Crystal, Symmetry, System, Functional, Remark, Result
otherwise hydrogen-covered silicon (110) face, -, "band of the Si-C stretch of CH3 bonded to Si (mixed with the wag of SiH2 bonded to C and Si; one mode per cell) at the reacting site after the step SiH3CH3(g) → SiH2CH3* + H* (at two bonded surface atoms (bare Si and bare Si)), 1.3 nm² cell", r2SCAN+rVV10, "not checked against measurements; this method's intensities are noisy on Si and Ge, and weak ones by twofold or more; the product may have lower forms", IR intensity per cell with the field normal to the surface 22 km/mol
substitutional V on the Se site in freestanding monolayer 2H-WSe2, -, -, hybrid DFT (HSE06), "may be a broken-symmetry spin state; such sites, shapes and spins missed their lab check", "total spin moment, charge state +1 2 μ_B; total spin moment, charge state 0 1 μ_B; total spin moment, charge state -1 2 μ_B"
bare Ru(0001) surface, -, "reaction [C4H9S]* + Hf(OtBu)4 → OtBu* + [C4H9S]Hf(OtBu)3 (Hf(OtBu)4 = tetrakis(tert-butoxo)hafnium) at a full inhibitor layer of butanethiol (bound by BuSH → C4H9S* + ½ H2; 5.7 per nm²), less one molecule per cell,, 1.57 nm² cell", r2SCAN+rVV10, "not checked against measurements; a surface atom is drawn up, over an unknown barrier; an inhibitor lifts off the surface, over an unknown barrier; from a constrained structure, not a true saddle", transition-state energy referenced to the reactants at infinite separation 5.54 eV; reaction barrier from the adsorbed state 6.37 eV
dissociative electron attachment to gas-phase WOS yielding S⁻ and WO, -, -, CCSD(T)//ωB97X-D3(BJ), not checked against measurements; some of this molecule's thresholds have a large triples correction; a ground state's spin is unsure, thermochemical reaction threshold ΔE(0 K) 2.67 eV
amorphous Ga-Zn mixed oxide with a molar Ga-to-Zn ratio of 5:1, -, "Ga atom (bonded to 4 O at 1.82 to 1.87 Å), defect-free, quenched sample 2", HSE06 on r2SCAN geometries, such values missed their lab check; a learned potential made the glass, C_Q(⁷¹Ga) 21.0 MHz
"H_i defect in amorphous In-Ga oxide, cation ratio In:Ga = 3:1", -, "charge -1, as a hydroxyl whose O is bonded to In at 2.17 Å, In at 2.20 Å, with the next O 2.37 Å from H", DFT (r2SCAN), a learned potential made the glass; this method's wavenumbers just missed their lab check, O-H stretching mode frequency (harmonic) 3643 1/cm; r(O–H) 0.972 Å; Bader charge of the hydrogen atom 0.58 e
"H–La pair (neutral atoms, isolated)", -, "lowest electronic state found, head-on collision, by centre-of-mass energy", scalar-relativistic CCSD(T), not checked against measurements, classical turning point at 1000 eV 0.2166 Å
SiFCH3* → CH3* + SiF* on Ni-terminated δ-Ni2Si(100) (b < a < c), -, -, optB88-vdW//rev-vdW-DF2, not checked against measurements, Δ_rE for separately adsorbed species 0.22 eV
a-SiO2 (4.1 OH/nm²), -, "bis(ethylcyclopentadienyl)ruthenium adsorbed on a full inhibitor layer of acetic acid (bound by AcOH + OH* → C2H3O2* + H2O; 3.4 per nm²), 1.45 nm² cell", rev-vdW-DF2//r2SCAN+rVV10, not checked against measurements; one patch of a glass that a learned potential made; the slab has a lower form, "adsorption energy of the intact molecule, negative when bound -0.74 eV"
Pd, "Fm-3m, no. 225", "O trapped at a vacancy, O next to 3 Pd, including the vacancy's formation, O taken from O2 gas", r2SCAN+rVV10 on rescaled r2SCAN geometries, "not checked against measurements; run without spin, though r2SCAN would give the crystal moments", dissolution energy neglecting zero-point vibrations 0.99 eV; zero-point-corrected dissolution energy (zero-point term from r²SCAN) 1.01 eV
Mo2C, "Pbcn, no. 60", "H diffusing interstitially, no tunneling, in the fastest direction, along [001]", r2SCAN+rVV10 + harmonic transition-state theory on rescaled r2SCAN geometries and vibrations, not checked against measurements, base-10 logarithm of the diffusivity D (m²/s) at 100 °C -14.8; base-10 logarithm of the diffusivity D (m²/s) at 400 °C -11.0; base-10 logarithm of the diffusivity D (m²/s) at 800 °C -9.3; apparent activation energy of the diffusion coefficient at 400 °C 0.62 eV; log₁₀[D₀/(m² s⁻¹)] at 400 °C -6.3
gas-phase ion-pair formation e⁻ + W(CO)5(NCMe) → W(CO)5⁻ + MeCN⁺ + e⁻, -, NCMe: acetonitrile, B2GP-PLYP-D3(BJ)//ωB97X-D3(BJ), not checked against measurements, thermochemical reaction threshold ΔE(0 K) 11.55 eV
amorphous phase of InGaZnO4 (3 K/ps quench), -, "O atom (neighbours Ga at 1.81 Å (which has 3 O), In at 2.15 Å (6 O), In at 2.23 Å (5 O); 2.15 Å from the defect) at an O vacancy (charge +1; the missing O was bonded to 2 In, 1 Ga and 1 Zn; nearest metals Ga at 1.5 Å, Zn at 2.0 Å, In at 2.1 Å, In at 2.6 Å and Zn at 3.3 Å)", LAK on r2SCAN geometries, a learned potential made the glass; this form is never the stable one in HSE06, s-orbital spin population in the atom's PAW sphere 0.007 electrons; on-site p spin magnetisation within the PAW radius 0.111 electrons
gaseous BH(OiPr)⁺, -, "singlet, cation of: hydrido(isopropoxo)boron", ωB97X-D3(BJ), -, B–H distance (center to ligand) 1.175 Å; distance between the boron and oxygen atoms 1.209 Å; H-B-O bond angle 180 °
bare monoclinic HfO2(001) substrate, -, "ordered monolayer of the carboxylic acid C3H6O2 (R-COOH → RCOO* + H*, R = ethyl, H* on a surface anion)", optB88-vdW on rev-vdW-DF2 geometries, "not checked against measurements; a small difference, which magnifies errors; at one density or more, includes a rearrangement of the surface", "reaction energy ΔE_r per molecule inserted into the monolayer (from 2.53 to 3.79 molecules/nm², negative if downhill) -2.0 eV"
tetragonal (P42/nmc) Hf0.5Zr0.5O2 with Ta on 6.25% of the cation sites and N on 3.12% of the anion sites, -, "stress-free, one quasi-random Hf15Zr15Ta2O62N2 cell", DFT-LDA, the same calculation in r2SCAN+rVV10 missed its lab check, energy relative to the polar o-phase (Pca2_1) 44.3 meV per formula unit
bixbyite In2O3, -, "defect pair of a native O interstitial and a Ti atom occupying an In lattice site, charge 0, spin 1/2, on the In site with 6 O at a mean 2.19 Å, about C1 symmetry, nucleus: O with 1 Ti at 1.85 Å, 1 O at 2.04 Å and 1 In at 2.15 Å, part of the defect and with the most spin", PBEsol on HSE06 geometries, this charge is never the stable one, isotropic part of the ¹⁷O hyperfine tensor -33.2 MHz; anisotropic ¹⁷O hyperfine coupling constant b (A∥ = a + 2b) -74.4 MHz; electric quadrupole interaction constant eQV_zz/h of O-17 -6.09 MHz; net spin within the atom's Voronoi cell 0.481 electrons
gas-phase reaction Ru(Me-amd)2(CO)2 + H2 → RuH(Me-amd)(CO)2 + HMe-amd, -, "Me-amd: N,N'-dimethylacetamidinato", ωB97M-V//PBE0-D3(BJ), not checked against measurements; oxidative addition wasn't searched, "single-step enthalpy of the transition state relative to separated reactants at 298 K 94.9 kJ mol⁻¹; ΔG‡ (298 K, 1 bar), one step, relative to separated reactants 131 kJ mol⁻¹; ΔG‡ (500 K, 1 bar), one step, relative to separated reactants 154 kJ mol⁻¹; ΔG‡ (700 K, 1 bar), one step, relative to separated reactants 177 kJ mol⁻¹"
reaction AlCl* → Al* + Cl* on Al-terminated θ-CuAl2(001), -, -, rev-vdW-DF2, -, "Al–Cl distance in the transition state, breaking bond 3.68 Å; imaginary frequency of the transition state (magnitude, rigid slab) 37 1/cm; net Bader charge of the adsorbate at the transition state -0.71 e; ZPVE correction to the forward barrier height 0.00 eV"
Ta, "Im-3m, no. 229", Cu interstitial defect, DFT (r2SCAN), -, net Bader charge of copper -1.14 e; local magnetic moment on Cu 0.0 μ_B; Ω_rel 18.7 Å^3; nearest Cu–Ta separation 2.25 Å
amorphous Ga2O3, -, "Ga atom (neighbours O at 1.81, 1.86, 1.87 and 1.89 Å; nearest metal Ga at 2.93 Å; 4.45 Å from the defect) at an O vacancy (charge +1; the missing O was bonded to 3 Ga; nearest metals Ga at 1.7 Å, Ga at 1.7 Å, Ga at 2.5 Å, Ga at 3.1 Å and Ga at 3.1 Å)", HSE06 on r2SCAN geometries, a learned potential made the glass; this form is never the stable one in HSE06, s-orbital spin population in the atom's PAW sphere 0.002 electrons; on-site p spin magnetisation within the PAW radius 0.002 electrons; d-projected spin population within the atomic PAW sphere 0.000 electrons
the reaction CH2C(O)CHC(C)O* → CH2C(O)CHCC* + O* on Co(0001), -, -, optB88-vdW//rev-vdW-DF2, not checked against measurements, Δ_rE for separately adsorbed species -0.60 eV
hydrogenated amorphous silicon carbon nitride (SiCN:H) with 39 at.% H (model composition Si36N22C28H54), -, "reaction Si-CH3 + H2O → Si-OH + CH4 of one molecule with one Si-CH3 bond, mean over 3 typical bonds", PBE0-D3(BJ) on r2SCAN+rVV10 geometries, the same calculation in r2SCAN+rVV10 missed its lab check on reaction energies; the glass is a bond-switching model, "ΔE_r (free gas + empty glass → reacted glass + free gaseous byproduct, < 0 if favorable) -1.09 eV"
"Mg–K pair (neutral atoms, isolated)", -, "lowest electronic state found, relative to the separate atoms", scalar-relativistic Hartree-Fock, not checked against measurements, E_int at R = 0.125 Å 11426.9 eV; E_int at R = 0.15 Å 8355.7 eV; E_int at R = 0.2 Å 4839.1 eV; E_int at R = 0.25 Å 3041.6 eV; E_int at R = 0.3 Å 2055.1 eV; E_int at R = 0.35 Å 1478.0 eV